Simulation summary

| crystal | symmetry | system | method | CBM effective mass [m₀] |
|---|---|---|---|---|
| TlF | Fm-3m | - | SCAN | 0.28 |
| PtSeO4 | Cmcm, orthorhombic | at 5 GPa | LDA | 0.57 |
| Mg2BeCd3Te6 | P3m1, trigonal | -1% biaxial strain in the (0001) plane | GGA-PBEsol | 0.11 |
| LiScO2 | R-3m, rhombohedral | - | r2SCAN+D3(BJ) | 0.60 |
| C3H9ClPb | P2_1/m, monoclinic | - | PBEsol+D3(BJ) | 0.69 |
| Mg2Pb3Se3S2 | Imm2, orthorhombic | -0.75% uniaxial strain along [100] | GGA-PBEsol | 0.24 |
| ordered Cd0.5Zn0.5Se0.875Te0.125 | Pmm2, orthorhombic | +1.5% shear strain between [001] and [100] | r²SCAN | 0.11 |
| BiInS3 | R3m, rhombohedral | - | HSE06+D3 | 0.25 |
| ZnAl2Se4 | R-3m | +3% biaxial strain in the (0001) plane | r2SCAN-L | 0.18 |
| ilmenite-type NiTiO3 | - | at 12 GPa | r²SCAN | 1.88 |
| ScInGa2S6 | Imm2, orthorhombic | - | r²SCAN | 0.19 |
| SrZrTeO6 | P312, trigonal | at 6 GPa | LDA | 0.55 |